First-principles data

BaZn2GaGe (space group #119) | r2SCAN | mean density of states in a window of roughly ±0.2 eV centred on E_F 0.406 states/eV per atom | direction-averaged Drude plasma frequency 5.339 eV | basal-plane Drude plasma energy ħω_p 6.021 eV | Drude plasma energy ħω_p along the c axis 3.607 eV | direction-averaged resistivity scaling figure of merit (ρ_0λ) 13.90 10⁻¹⁶ Ω m² | product of resistivity and electron mean free path in the ab plane 11.15 10⁻¹⁶ Ω m²
Ti4O5 (space group #87) | r2SCAN | mean density of states in a window of roughly ±0.2 eV centred on E_F 0.440 states/eV per atom
beta-Ti3Au (space group #223) | r2SCAN+D3(BJ)-ATM | mean density of states in a window of roughly ±0.2 eV centred on E_F 0.883 states/eV per atom
RhNiSi2 (space group #99) | r2SCAN | mean density of states in a window of roughly ±0.2 eV centred on E_F 0.315 states/eV per atom | average electron speed at the Fermi level 5.413 10⁵ m/s | direction-averaged Drude plasma frequency 4.744 eV | basal-plane Drude plasma energy ħω_p 4.519 eV | Drude plasma energy ħω_p along the c axis 5.162 eV | direction-averaged resistivity scaling figure of merit (ρ_0λ) 13.54 10⁻¹⁶ Ω m²
BaAuIn3 (space group #107), (110)-plane biaxial strain: -2% | PBEsol+D3(BJ) | mean density of states in a window of roughly ±0.2 eV centred on E_F 0.411 states/eV per atom
δ-AuSn (space group #194), (0001)-plane biaxial strain: -2.4% | PBEsol | mean density of states in a window of roughly ±0.2 eV centred on E_F 0.336 states/eV per atom | average electron speed at the Fermi level 11.36 10⁵ m/s | average in-plane normal stress (+ tensile, − compressive) -3.903 GPa
CaMgScIn (space group #216) | r2SCAN | mean density of states in a window of roughly ±0.2 eV centred on E_F 0.585 states/eV per atom | average electron speed at the Fermi level 3.359 10⁵ m/s
ZrAuZn4 (space group #191) | r2SCAN | mean density of states in a window of roughly ±0.2 eV centred on E_F 0.381 states/eV per atom
Mg2La3Ag (space group #123) | optB88-vdW | mean density of states in a window of roughly ±0.2 eV centred on E_F 1.045 states/eV per atom
Si3C (space group #160), P = 7.5 GPa | HSE03 (remark: doubtful: the result may owe much to the strain of another method's geometry) | mean density of states in a window of roughly ±0.2 eV centred on E_F 0.186 states/eV per atom | average electron speed at the Fermi level 8.700 10⁵ m/s
Ta3VC2 (space group #6), keeping the Ta3NbC2 lattice | SCAN | mean density of states in a window of roughly ±0.2 eV centred on E_F 0.319 states/eV per atom
VTaC (space group #160) | HSE06 | mean density of states in a window of roughly ±0.2 eV centred on E_F 0.491 states/eV per atom | average electron speed at the Fermi level 3.038 10⁵ m/s
PdAu2In4 (space group #166) | HSE06 | mean density of states in a window of roughly ±0.2 eV centred on E_F 0.365 states/eV per atom
CuAl (space group #62), keeping the AuAl lattice | LDA | mean density of states in a window of roughly ±0.2 eV centred on E_F 0.313 states/eV per atom
ZrNbAlC (space group #187) | PBEsol | mean density of states in a window of roughly ±0.2 eV centred on E_F 0.382 states/eV per atom | polycrystalline shear modulus in the Voigt-Reuss-Hill approximation 104.0 GPa | Young's modulus (Voigt–Reuss–Hill average) 256.4 GPa | relative energy vs. the P63mc polymorph 5.29 meV per atom | Poisson's ratio (Voigt–Reuss–Hill average) 0.233 | polycrystalline P-wave velocity 7.066 km s⁻¹
TiTaSb (space group I4/mmm), +3.6% shear strain between [001] and [110] | HSE03 | mean density of states in a window of roughly ±0.2 eV centred on E_F 0.462 states/eV per atom | E_strain 2.821 meV per atom | shear stress σ_s 1.306 GPa